Simulation summary

CsCuPoSeTe2 (P2_12_12_1) | r2SCAN+rVV10 | ΔH_f: -0.45 eV atom⁻¹
Al3Co2Mn2 (I4/mmm) | DFT-r2SCAN | ΔH_f: -0.37 eV atom⁻¹